Calculated properties

Bis(cyclopentadienyl)dimethylhafnium adsorbed on a full inhibitor layer of aniline (bound by aniline → C6H6N* + ½ H2; 2.0 per nm²) on bare (110) face of tungsten (1.48 nm² cell) was studied in r²SCAN+rVV10 (remark: not checked against measurements), where its molecular ΔE_ads (negative for binding) equals -1.00 eV.